At the PBEsol level, tetragonal Pb₃HfTi₂O₉ (P4/mmm, #123) shows a lowest optical phonon at the zone centre (negative if imaginary) of -198.4 cm⁻¹.
At the PET-OMat-S (machine-learned potential) level, tetragonal Pt₃Ni₃GeSi₂ (I-4m2, #119) shows a bulk modulus of 173 GPa.
According to PBE, rhombohedral NaLiNb₂Se₆ (R32, #155) (at a pressure of 1.5 GPa) has a density of states within about 0.2 eV of the Fermi level of 0.203 states/eV per atom.
At the PBE level, monoclinic Hf₄CN₃ (C2/m, #12) ((001) in-plane biaxial strain of +3%, no out-of-plane cell relaxation) shows a density of states within about 0.2 eV of the Fermi level of 0.286 states/eV per atom and a mean in-plane stress, positive in tension of 16.32 GPa.